{"compound": "Fe6Co3Ni", "space_group": "Amm2, orthorhombic", "method": "DFT-r2SCAN", "remark": "doubtful: the cell and its end members may not have kept one structure", "ΔH_mix relative to Fe3Co2 (Fmmm) and Fe3Ni2 (Fmmm) [meV atom⁻¹]": 30.09}